According to r²SCAN, Rh3Te2 [Ibam] has a states at the Fermi level per eV per atom of its element (Rh 4d) of 0.80, a states at the Fermi level per eV per atom of its element (Te 5s) of 0.045 and a states at the Fermi level per eV per atom of its element (Te 5p) of 0.31.

According to r2SCAN+rVV10, In₂CdI₂Br₂ [#12] has a calculated band gap of 1.88 eV.

According to r2SCAN+U, MnCuF₆ [#148] has a net magnetic moment of 0.00 μB/atom.

According to HSE06, Tl2PbGeS4 [P21/c] has a calculated least direct gap of 2.51 eV, a calculated band gap with spin-orbit coupling of 2.12 eV and a calculated least direct gap with spin-orbit coupling of 2.18 eV.

At the r²SCAN level, Ga₄PdRhEu₂ [#38] shows a formation energy of -0.71 eV/atom.

At the r²SCAN level, AlTi₂Hf [#63] shows a states at Fermi level with spin-orbit coupling of 0.34 per eV per atom and a cohesive energy with spin-orbit coupling of 5.00 eV/atom.

At the r²SCAN level, AuLaSrSi₃ [#69] shows a states at Fermi level with spin-orbit coupling of 0.43 per eV per atom.

At the r²SCAN level, ordered Hg₀.₅Cd₀.₅O [#12] shows a mean Bader charge (Hg) of 0.82 e, a mean Bader charge (Cd) of 1.34 e and a mean Bader charge (O) of -1.08 e.